Simulation summary

cubic HfZr$_{3}$Co$_{4}$Ni$_{4}$In$_{4}$ (P$\bar{4}$3m) | r²SCAN+rVV10 (remark: doubtful: it includes the strain energy of another functional's geometry) | mixing energy relative to HfCoNiIn and ZrCoNiIn in the F$\bar{4}$3m structure 0.136 meV atom⁻¹
tetragonal HfZrCo$_{2}$Ni$_{2}$In$_{2}$ (P$\bar{4}$m2) | HSE12s (remark: doubtful) | mixing energy relative to HfCoNiIn and ZrCoNiIn in the F$\bar{4}$3m structure -34.49 meV atom⁻¹